## Ge2TeS3 (I-4)
r²SCAN results
formation enthalpy: -0.28 eV atom⁻¹

## Ga2SiO5 (Pnma)
HSE results
calculated E_g: 5.41 eV

## InAlO3 (P63/mmc), interstitial H
r²SCAN, against HSE06's band edges results
donor ionisation energy (E_C − E_D): 0.41 eV
acceptor level above the VBM: 3.64 eV
deepest defect transition level, from the nearer of the VBM and CBM: 0.41 eV
formation energy of H_i⁺ at the VBM relative to H2 gas: -1.36 eV

## Al2ZrSn4O13(101) surface (P2/m)
r²SCAN results
E_surf: 1.50 J/m^2